Crystal; System; Method; Remark; Result
amorphous In-Ga-Zn oxide (In:Ga:Zn = 2:3:1); "O atom (bonded to 1 In and 2 Ga; 2.44 Å from the defect) at an O vacancy holding two H (charge 0; as two H on metals; the missing O was bonded to 1 In and 2 Ga; nearest metals In at 1.9 Å, Ga at 2.0 Å, Ga at 2.5 Å, Ga at 3.2 Å and Ga at 3.6 Å)"; HSE06 on r2SCAN geometries; "such values missed their lab check; a learned potential made the glass; includes a lasting rearrangement of the glass"; quadrupole coupling C_Q of ¹⁷O 5.04 MHz
a-InGaZnO4 (cooling rate 3 K/ps); "O atom (bonded to 1 In, 2 Ga and 1 Zn; to 1 In, 1 Ga and 2 Zn without the defect; 3.15 Å from the defect) at an O vacancy (charge +2; the missing O was bonded to 2 In and 1 Ga; nearest metals Ga at 2.3 Å, In at 2.5 Å, Zn at 2.6 Å, In at 2.9 Å and Zn at 3.2 Å)"; LAK on r2SCAN geometries; "such values missed their lab check; a learned potential made the glass; includes a lasting rearrangement of the glass"; quadrupole coupling C_Q of ¹⁷O 2.53 MHz
amorphous In-Zn oxide (In:Zn = 1:3); "O atom (bonded to 1 In and 2 Zn; 2.94 Å from the defect) at an O vacancy with one H 3.9 Å away (charge -1; as H on metal; the missing O was bonded to 1 In and 3 Zn; the metals nearest to the vacant site are Zn at 1.5 Å, Zn at 1.7 Å, Zn at 1.8 Å, Zn at 2.6 Å and Zn at 2.9 Å)"; DFT-r2SCAN; "such values missed their lab check; a learned potential made the glass; metals trap two of the electrons, and in HSE06 such forms are almost never as stable as charge +1"; "quadrupole coupling C_Q of ¹⁷O 5.16 MHz; field-gradient asymmetry η 0.66"
amorphous In-Ga mixed oxide with a molar In-to-Ga ratio of 1:5; O atom (bonded to 1 In and 2 Ga at 1.80 to 2.18 Å), defect-free, quenched sample 6; r2SCAN with semicore states; "such values missed their lab check; a learned potential made the glass"; quadrupole coupling C_Q of ¹⁷O 5.24 MHz